| compound | symmetry | case | functional | electronic density of states near the Fermi level (within about 0.4 eV) [states/eV per atom] | strain energy [meV/atom] | σ_uniaxial (tensile > 0) [GPa] |
|---|---|---|---|---|---|---|
| orthorhombic TiNiSi | Pnma | -2% uniaxial strain along [100] | PBEsol | 0.540 | 4.066 | -4.899 |